formula; symmetry; system; method; result
hexagonal Zr₁₀Ga₃Sb₃; P-62m; neutral vacancy on the zirconium sublattice (V_Zr) (8-fold site), 32-atom supercell, referenced to the pure elements; DFT (PBEsol); defect formation energy 2.29 eV
TbAl2; Fd-3m; Y substituting for Tb, 1 in 8; DFT (PBEsol); "lattice constant a 7.780 Å; mean distance from the doped site to its 16 nearest neighbours 3.267 Å; change in volume per atom 0.186 %"
trigonal Zr₃S₃Se₂Te; P3m1; tantalum on the zirconium site (Ta_Zr) (next to 6 S), substituted fraction x = 1/12; rVV10; substitution energy 2.25 eV
trigonal Pt₂Au (0001) surface; P-3m1; 13.9-Å-thick slab; WC; work function 6.13 eV
tetragonal Ag₃PSe₄; I-42m; gold on the silver site (Au_Ag) (site 1 of 2), substituted fraction x = 1/12; vdW-DF2; substitution energy 0.44 eV
trigonal Bi₃Te₂S; P-3m1; titanium on the bismuth site (Ti_Bi) (next to 3 Bi), substituted fraction x = 1/18; PET-OMat-S+D3(BJ) (machine-learned potential); substitution energy 1.27 eV
orthorhombic Bi₂OSF₂ (110) surface; Pmc2₁; 6.9-Å-thick slab; HISS+SOC; calculated band gap 3.09 eV
cubic CsRbV₂N₄; F-43m; -; vdW-DF-cx; bulk modulus 112 GPa